DFT results

Formula & Space group & Case & Method & Density of states within about 0.4 eV of the Fermi level [states/eV per atom] \\
\hline
TaPt2 & I4/mmm & - & HSE06 & 0.294 \\
Al4Pd4Ca3 & I-42m & Pt substituting for Pd (Pt_Pd), substitution level 1/12 & PBEsol & 0.479 \\
Sn3TiSAsSe6 & Cm & pair in the close arrangement & LDA & 0.298 \\
Sr2MgAu4In3 & C222 & - & vdW-DF-C09 & 0.487 \\